{"formula": "gaseous TaCl3", "case": "name: tantalum trichloride", "xc": "CCSD(T)//ωB97X-D3(BJ)", "remark": "not checked against measurements; a ground state's spin is unsure", "vertical ionization energy [eV]": 7.68, "adiabatic ionisation potential (AIP) [eV]": 7.59, "adiabatic electron affinity (EA_a) [eV]": 1.30, "VDE of the anion [eV]": 1.75}
{"formula": "gaseous PtMe2", "case": "name: dimethylplatinum", "xc": "CCSD(T)//ωB97X-D3(BJ)", "remark": "not checked against measurements", "vertical ionization energy [eV]": 8.50, "adiabatic ionisation potential (AIP) [eV]": 8.46, "adiabatic electron affinity (EA_a) [eV]": 0.91, "VDE of the anion [eV]": 1.89}
{"formula": "gaseous EtCOMe", "case": "name: 2-butanone", "xc": "ωB97M-V//ωB97X-D3(BJ)", "vertical ionization energy [eV]": 9.53, "adiabatic ionisation potential (AIP) [eV]": 9.38}
{"formula": "gaseous ClOF", "case": "name: fluorooxochlorine", "xc": "r²SCAN-D4//ωB97X-D3(BJ)", "remark": "not checked against measurements", "vertical ionization energy [eV]": 10.57, "adiabatic ionisation potential (AIP) [eV]": 10.49, "EA (vertical) [eV]": 0.46, "adiabatic electron affinity (EA_a) [eV]": 3.07, "VDE of the anion [eV]": 3.71}
{"formula": "gaseous TaCl", "case": "name: tantalum monochloride", "xc": "CCSD(T)//ωB97X-D3(BJ)", "remark": "not checked against measurements; includes a large, rough spin-orbit shift; a ground state's spin is unsure", "vertical ionization energy [eV]": 7.63, "adiabatic ionisation potential (AIP) [eV]": 7.55}
{"formula": "gaseous AlHMeCl", "case": "name: chlorohydrido(methyl)aluminium", "xc": "PBE0-D3(BJ)//ωB97X-D3(BJ)", "vertical ionization energy [eV]": 10.32, "adiabatic ionisation potential (AIP) [eV]": 9.72}
{"formula": "gaseous Zn(CH2SiMe3)Cl", "case": "name: chloro(trimethylsilylmethyl)zinc", "xc": "r²SCAN-D4//ωB97X-D3(BJ)", "remark": "this method's mean absolute error is over its lab check's limit", "vertical ionization energy [eV]": 9.46}
{"formula": "gaseous AlCp", "case": "name: (cyclopentadienyl)aluminium", "xc": "PBE0-D3(BJ)//ωB97X-D3(BJ)", "remark": "not checked against measurements", "vertical ionization energy [eV]": 7.89, "adiabatic ionisation potential (AIP) [eV]": 7.48}
{"formula": "gaseous Zn(NHMe)2", "case": "name: bis(methylamido)zinc", "xc": "CCSD(T)//ωB97X-D3(BJ)", "remark": "not checked against measurements", "vertical ionization energy [eV]": 8.26, "adiabatic ionisation potential (AIP) [eV]": 7.95}
{"formula": "gaseous MoOI2", "case": "name: diiodooxomolybdenum", "xc": "B2GP-PLYP-D3(BJ)//ωB97X-D3(BJ)", "remark": "not checked against measurements; spin-contaminated", "vertical ionization energy [eV]": 8.60}
{"formula": "gaseous SiH2(NSi2H6)", "case": "name: (disilylamido)dihydridosilicon", "xc": "B2GP-PLYP-D3(BJ)//ωB97X-D3(BJ)", "remark": "not checked against measurements", "vertical ionization energy [eV]": 7.70, "adiabatic ionisation potential (AIP) [eV]": 6.52, "EA (vertical) [eV]": 0.74, "adiabatic electron affinity (EA_a) [eV]": 1.59, "VDE of the anion [eV]": 2.43}
{"formula": "gaseous Sc(SiH3)Cl2", "case": "name: dichloro(silyl)scandium", "xc": "r²SCAN-D4//ωB97X-D3(BJ)", "remark": "not checked against measurements", "vertical ionization energy [eV]": 8.97, "adiabatic ionization energy (AIE) including structural rearrangement of the cation [eV]": 7.98, "EA (vertical) [eV]": 1.64, "adiabatic electron affinity (EA_a) [eV]": 1.92, "VDE of the anion [eV]": 2.13}
{"formula": "gaseous TeMe(SiH3)", "case": "name: methyl(silyl)tellurium", "xc": "CCSD(T)//ωB97X-D3(BJ)", "remark": "not checked against measurements", "vertical ionization energy [eV]": 8.22, "adiabatic ionisation potential (AIP) [eV]": 8.03, "adiabatic electron affinity (anion is a weakly bound complex of fragments) [eV]": 0.23, "anion VDE (anion is a weakly bound complex of fragments) [eV]": 2.43}
{"formula": "gaseous RhFCl2", "case": "name: dichlorofluororhodium", "xc": "ωB97M-V//ωB97X-D3(BJ)", "remark": "not checked against measurements", "vertical ionization energy [eV]": 10.73, "EA (vertical) [eV]": 3.70}
{"formula": "gaseous Zr(NMe2)(OH)2", "case": "name: (dimethylamido)dihydroxozirconium", "xc": "CCSD(T)//ωB97X-D3(BJ)", "remark": "not checked against measurements", "vertical ionization energy [eV]": 5.98, "adiabatic ionisation potential (AIP) [eV]": 5.90, "EA (vertical) [eV]": 0.27}
{"formula": "gaseous TaF5(NCMe)", "case": "name: (acetonitrile)pentafluorotantalum", "xc": "r²SCAN-D4//ωB97X-D3(BJ)", "remark": "not checked against measurements", "vertical ionization energy [eV]": 12.21, "adiabatic ionization energy (AIE) including structural rearrangement of the cation [eV]": 11.57, "adiabatic electron affinity (EA_a) [eV]": 1.32, "VDE of the anion [eV]": 3.02}
{"formula": "gaseous Mo(CO)4(PMe3)", "case": "name: tetracarbonyl(trimethylphosphine)molybdenum", "xc": "PBE0-D3(BJ)//ωB97X-D3(BJ)", "remark": "not checked against measurements", "vertical ionization energy [eV]": 7.53, "adiabatic ionisation potential (AIP) [eV]": 7.26, "EA (vertical) [eV]": 1.21, "adiabatic electron affinity (EA_a) [eV]": 1.42, "VDE of the anion [eV]": 1.69}
{"formula": "gaseous InMe2(NC4H8)", "case": "name: dimethyl(pyrrolidino)indium", "xc": "B2GP-PLYP-D3(BJ)//ωB97X-D3(BJ)", "remark": "not checked against measurements", "vertical ionization energy [eV]": 7.41, "adiabatic ionisation potential (AIP) [eV]": 6.73, "adiabatic electron affinity (EA_a) [eV]": 0.31, "VDE of the anion [eV]": 1.05}
{"formula": "gaseous ZrCl2(OEt)", "case": "name: dichloro(ethoxo)zirconium", "xc": "r²SCAN-D4//ωB97X-D3(BJ)", "remark": "not checked against measurements", "vertical ionization energy [eV]": 7.24, "adiabatic ionisation potential (AIP) [eV]": 6.99, "EA (vertical) [eV]": 0.66, "adiabatic electron affinity (EA_a) [eV]": 0.73, "VDE of the anion [eV]": 0.78}
{"formula": "gaseous SeH(SiMe3)", "case": "name: hydrido(trimethylsilyl)selenium", "xc": "PBE0-D3(BJ)//ωB97X-D3(BJ)", "remark": "not checked against measurements", "vertical ionization energy [eV]": 8.67, "adiabatic ionisation potential (AIP) [eV]": 8.43}
{"formula": "gaseous MoBr2", "case": "name: molybdenum dibromide", "xc": "r²SCAN-D4//ωB97X-D3(BJ)", "remark": "not checked against measurements", "vertical ionization energy [eV]": 8.40, "adiabatic ionisation potential (AIP) [eV]": 8.30, "EA (vertical) [eV]": 1.90, "adiabatic electron affinity (EA_a) [eV]": 2.54, "VDE of the anion [eV]": 2.78}
{"formula": "gaseous SOF4", "case": "name: thionyl tetrafluoride", "xc": "ωB97M-V//ωB97X-D3(BJ)", "remark": "not checked against measurements", "vertical ionization energy [eV]": 13.27, "adiabatic ionisation potential (AIP) [eV]": 12.16, "VDE of the anion [eV]": 4.49}
{"formula": "gaseous CF3CH2", "case": "name: 2,2,2-trifluoroethyl radical", "xc": "B2GP-PLYP-D3(BJ)//ωB97X-D3(BJ)", "remark": "not checked against measurements", "vertical ionization energy [eV]": 10.73, "adiabatic ionization energy (AIE) including structural rearrangement of the cation [eV]": 8.99, "EA (vertical) [eV]": 0.91, "VDE of the anion [eV]": 1.99}
{"formula": "gaseous ZnMeI", "case": "name: iodo(methyl)zinc", "xc": "PBE0-D3(BJ)//ωB97X-D3(BJ)", "vertical ionization energy [eV]": 9.45}
{"formula": "gaseous CH2SiH3", "case": "name: silylmethyl radical", "xc": "CCSD(T)//ωB97X-D3(BJ)", "remark": "not checked against measurements", "vertical ionization energy [eV]": 9.39, "adiabatic ionization energy (AIE) including structural rearrangement of the cation [eV]": 6.99, "EA (vertical) [eV]": 0.73, "VDE of the anion [eV]": 1.31}
{"formula": "gaseous MoOCl(NMe2)", "case": "name: chloro(dimethylamido)oxomolybdenum", "xc": "B2GP-PLYP-D3(BJ)//ωB97X-D3(BJ)", "remark": "not checked against measurements; a ground state's spin is unsure; spin-contaminated", "vertical ionization energy [eV]": 7.96, "adiabatic ionisation potential (AIP) [eV]": 7.42}
{"formula": "gaseous RuCpH(CO)", "case": "name: carbonyl(cyclopentadienyl)hydridoruthenium", "xc": "r²SCAN-D4//ωB97X-D3(BJ)", "remark": "not checked against measurements", "vertical ionization energy [eV]": 7.61, "adiabatic ionisation potential (AIP) [eV]": 7.27, "EA (vertical) [eV]": 1.19, "adiabatic electron affinity (EA_a) [eV]": 1.57, "VDE of the anion [eV]": 1.85}
{"formula": "gaseous LiI", "case": "name: lithium iodide", "xc": "CCSD(T)//ωB97X-D3(BJ)", "remark": "not checked against measurements", "vertical ionization energy [eV]": 8.40, "adiabatic ionisation potential (AIP) [eV]": 8.17, "EA (vertical) [eV]": 0.67, "adiabatic electron affinity (EA_a) [eV]": 0.75, "VDE of the anion [eV]": 0.76}
{"formula": "gaseous BeBr", "case": "name: beryllium monobromide", "xc": "B2GP-PLYP-D3(BJ)//ωB97X-D3(BJ)", "remark": "not checked against measurements", "vertical ionization energy [eV]": 8.63, "adiabatic ionisation potential (AIP) [eV]": 8.54, "EA (vertical) [eV]": 1.01, "adiabatic electron affinity (EA_a) [eV]": 1.14, "VDE of the anion [eV]": 1.34}
{"formula": "gaseous MoMe6", "case": "name: hexamethylmolybdenum", "xc": "r²SCAN-D4//ωB97X-D3(BJ)", "remark": "not checked against measurements", "vertical ionization energy [eV]": 8.27, "adiabatic ionization energy (cation is a weakly bound complex of fragments) [eV]": 5.47, "EA (vertical) [eV]": 0.92, "adiabatic electron affinity (EA_a) [eV]": 1.73, "VDE of the anion [eV]": 2.00}
{"formula": "gaseous B(CF3)2", "case": "name: bis(trifluoromethyl)boron", "xc": "r²SCAN-D4//ωB97X-D3(BJ)", "remark": "not checked against measurements", "vertical ionization energy [eV]": 10.44, "adiabatic ionization energy (AIE) including structural rearrangement of the cation [eV]": 5.79, "EA (vertical) [eV]": 1.76}
{"formula": "gaseous Cu(hfac)", "case": "name: (hexafluoroacetylacetonato)copper", "xc": "r²SCAN-D4//ωB97X-D3(BJ)", "remark": "not checked against measurements; the double hybrid and the other functionals disagree", "vertical ionization energy [eV]": 8.71, "adiabatic ionisation potential (AIP) [eV]": 8.38}